DFT results

Q: What does optB88-vdW//rev-vdW-DF2 give for the AlH(CH3)/RhAl(110) adsorption system (Al/Rh-terminated, 15.8 Al/nm² preadsorbed) (supercell area of 1.01 nm²) (remark: the same calculation in rev-vdW-DF2 missed its lab check on clean surfaces; the surface itself rearranges; an adsorbed state may be short-lived)?
A: The formation energy from bulk Al and gaseous CH4 is -0.11 eV.